1. O₉Si₄Sr (P6̄c2, hexagonal): SevenNet-l3i5 (machine-learned potential) C44 63.22 GPa, isotropic Poisson ratio (VRH) 0.277, isotropic aggregate V_P 8.269 km/s, shear sound speed (polycrystalline) 4.593 km/s, Debye temperature from elastic wave velocities 660.7 K
2. Sc2FeAl4Si2 (I4/mmm): SevenNet-l3i5 (machine-learned potential) C44 36.52 GPa, isotropic Poisson ratio (VRH) 0.314, isotropic aggregate V_P 6.791 km/s, shear sound speed (polycrystalline) 3.538 km/s, Debye temperature from elastic wave velocities 461.0 K
3. In3Al2P5 (R3m): PET-OMat-S (machine-learned potential) C44 32.04 GPa, isotropic Poisson ratio (VRH) 0.274, calculated Vickers hardness (empirical relation) 5.397 GPa, isotropic aggregate V_P 5.484 km/s, shear sound speed (polycrystalline) 3.060 km/s, Debye temperature from elastic wave velocities 351.3 K
4. GeNScTi (P3̄m1, trigonal): PET-MAD-S 1.6 (machine-learned potential) C44 130.5 GPa, isotropic Poisson ratio (VRH) 0.204, isotropic aggregate V_P 7.144 km/s, shear sound speed (polycrystalline) 4.357 km/s, Debye temperature from elastic wave velocities 595.8 K
5. As₂In₃Sb (P3̄m1, trigonal): PET-OMat-S (machine-learned potential) C44 22.63 GPa, isotropic Poisson ratio (VRH) 0.361, isotropic aggregate V_P 3.300 km/s, shear sound speed (polycrystalline) 1.538 km/s, Debye temperature from elastic wave velocities 175.3 K
6. CrV₃ (P4/nmm, tetragonal): SevenNet-l3i5 (machine-learned potential) C44 45.25 GPa, isotropic Poisson ratio (VRH) 0.383, isotropic aggregate V_P 6.376 km/s, shear sound speed (polycrystalline) 2.777 km/s, Debye temperature from elastic wave velocities 398.4 K
7. Ta4Nb5 (P-3m1): SevenNet-0 (machine-learned potential) C44 18.69 GPa, isotropic Poisson ratio (VRH) 0.476, isotropic aggregate V_P 4.058 km/s, shear sound speed (polycrystalline) 0.874 km/s, Debye temperature from elastic wave velocities 112.9 K
8. AlGeMn₂Pd₂Ti₂ (P4̄m2, tetragonal): PET-OMat-S (machine-learned potential) C44 74.77 GPa, isotropic Poisson ratio (VRH) 0.342, isotropic aggregate V_P 5.452 km/s, shear sound speed (polycrystalline) 2.669 km/s, Debye temperature from elastic wave velocities 371.8 K
9. Cd₂Ir₄MoW (P4/mmm, tetragonal): PET-OMat-S (machine-learned potential) C44 101.9 GPa, isotropic Poisson ratio (VRH) 0.299, isotropic aggregate V_P 4.488 km/s, shear sound speed (polycrystalline) 2.401 km/s, Debye temperature from elastic wave velocities 316.3 K
10. tantalum phosphide (I4₁md, tetragonal): DFT (LDA) C44 121.2 GPa, isotropic Poisson ratio (VRH) 0.267, isotropic aggregate V_P 5.841 km/s, shear sound speed (polycrystalline) 3.292 km/s, Debye temperature from elastic wave velocities 440.4 K
11. In₂Pd₅Sc (I4/mmm, tetragonal): PET-OMat-S (machine-learned potential) C44 68.71 GPa, isotropic Poisson ratio (VRH) 0.340, isotropic aggregate V_P 4.365 km/s, shear sound speed (polycrystalline) 2.148 km/s, Debye temperature from elastic wave velocities 278.9 K
12. Sc3In3HfSe8 (R-3m): MACE-MPA-0 (machine-learned potential) C44 18.87 GPa, isotropic Poisson ratio (VRH) 0.214, isotropic aggregate V_P 3.510 km/s, shear sound speed (polycrystalline) 2.117 km/s, Debye temperature from elastic wave velocities 231.6 K
13. Co₈NbRu₄TiW₂ (I4mm, tetragonal): SevenNet-l3i5 (machine-learned potential) C44 100.2 GPa, isotropic Poisson ratio (VRH) 0.389, isotropic aggregate V_P 5.214 km/s, shear sound speed (polycrystalline) 2.222 km/s, Debye temperature from elastic wave velocities 319.7 K
14. Cs₂NaO₉Ta₃ (P3̄m1, trigonal): MACE-MPA-0 (machine-learned potential) C44 113.1 GPa, isotropic Poisson ratio (VRH) 0.241, isotropic aggregate V_P 6.367 km/s, shear sound speed (polycrystalline) 3.717 km/s, Debye temperature from elastic wave velocities 512.6 K
15. LaH2Cl (R-3m): PET-OMAD-S+D3(BJ) (machine-learned potential) C44 11.77 GPa, isotropic Poisson ratio (VRH) 0.309
16. Fe₃In₄Mn (P4/mmm, tetragonal): MACE-MPA-0 (machine-learned potential) C44 62.08 GPa, isotropic Poisson ratio (VRH) 0.344, isotropic aggregate V_P 3.966 km/s, shear sound speed (polycrystalline) 1.934 km/s, Debye temperature from elastic wave velocities 252.5 K